Simulation summary

formula	symmetry	system	theory	remark	result
Zn2Al5	#12	neutral Zn-on-Al antisite (next to 10 Al and 2 Zn), 35-atom cell	GGA-PBEsol	-	mean density of states in a window of roughly ±0.4 eV centred on EF 0.385 states/eV per atom
CoNi3Si4	#31	Ag incorporated on the Ni sublattice (next to 4 Ni and 6 Si), 16.7% Ag	GGA-PBEsol	-	mean density of states in a window of roughly ±0.4 eV centred on EF 0.280 states/eV per atom
Cu5Ag3	#139	-	r2SCAN+D3(BJ)-ATM	-	mean density of states in a window of roughly ±0.4 eV centred on EF 0.292 states/eV per atom
NiCo2S4	Fd-3m	P substituting for S, 6.25% P	GGA-PBEsol	-	mean density of states in a window of roughly ±0.4 eV centred on EF 0.538 states/eV per atom
W3Fe3Ge2	Pmmm	-	rSCAN	-	mean density of states in a window of roughly ±0.4 eV centred on EF 0.569 states/eV per atom; spin polarization P close to the Fermi level -6.92 %; maximum local spin moment 2.724 Bohr magnetons
Nb4SeSTe6	-	atomically thin sheet	r2SCAN meta-GGA	-	mean density of states in a window of roughly ±0.4 eV centred on EF 0.632 states/eV per atom
SbNbS4	#187	W incorporated on the Nb sublattice, 25% W	r2SCAN+rVV10	doubtful	mean density of states in a window of roughly ±0.4 eV centred on EF 0.439 states/eV per atom
Ba2Ti6O13	#12	Cl incorporated on the O sublattice (site 1 of 7), 3.85% Cl	DFT-LDA	-	mean density of states in a window of roughly ±0.4 eV centred on EF 0.234 states/eV per atom
Ta2Si3C5	#8	As incorporated on the C sublattice (site 2 of 5), 1 in 15	GGA-PBE	-	mean density of states in a window of roughly ±0.4 eV centred on EF 0.232 states/eV per atom
YCI	-	neutral Y vacancy in a sheet, 24-atom cell	GGA-PBEsol	-	mean density of states in a window of roughly ±0.4 eV centred on EF 0.228 states/eV per atom
AlAg	P4/mmm	-	GGA-PBE	-	mean density of states in a window of roughly ±0.4 eV centred on EF 0.360 states/eV per atom; ΔH_mix from the Fm-3m end members Ag and Al -6.446 meV atom⁻¹
ScZrGa2Ge2	C2	-	r2SCAN meta-GGA	-	mean density of states in a window of roughly ±0.4 eV centred on EF 0.402 states/eV per atom
LiPd7	#225	neutral Pd vacancy (next to 12 Pd), 32-atom cell	r2SCAN meta-GGA	-	mean density of states in a window of roughly ±0.4 eV centred on EF 1.075 states/eV per atom
C15 HfV2	#227	W incorporated on the vanadium sublattice, 1 in 16	PW91	doubtful	mean density of states in a window of roughly ±0.4 eV centred on EF 1.740 states/eV per atom
L21-TiNi2Al	-	neutral Ti vacancy, 32-atom cell	GGA-PBE	-	mean density of states in a window of roughly ±0.4 eV centred on EF 0.798 states/eV per atom
W3Re	Pm-3n	neutral Re-on-W antisite, 32-atom cell	GGA-PBEsol	-	mean density of states in a window of roughly ±0.4 eV centred on EF 0.712 states/eV per atom